DFT results

Crystal  Case  Functional  Remark  log10 of the net rate per site in s⁻¹ at 150 °C, ignoring competing reactions  log10 of the net rate per site in s⁻¹ at 250 °C, ignoring competing reactions  log10 of the net rate per site in s⁻¹ at 350 °C, ignoring competing reactions
bare Ru(0001)  reaction CoCp2 → C10H9Co* + H* (by C-H scission; CoCp2 = bis(cyclopentadienyl)cobalt) at a full inhibitor layer of bis(dimethylamino)dimethylsilane (bound by SiMe2(NMe2)2 → SiC6H17N2* + ½ H2; 1.9 per nm²), less one molecule per cell,, 1.57 nm² cell, gas at 10 Pa  transition-state theory on optB88-vdW//r2SCAN+rVV10  not checked against measurements; assumes that the H is carried off; with estimated vibrations  4.3  4.2  4.2
clean TiN(100)  reaction Mo(CO)6 → Mo(CO)5* + CO* at a full inhibitor layer of trichloro(propyl)silane (bound by Si(nPr)Cl3 → SiC3H7Cl2* + Cl*; 1.7 per nm²), less one molecule per cell,, 1.78 nm² surface unit cell, gas-phase pressure of 10 Pa  transition-state theory on r2SCAN+rVV10  not checked against measurements; its electronic state is in doubt; the product can fall back, so it assumes a further step that takes 1 s; with estimated vibrations  -8.2  -8.9  -10.0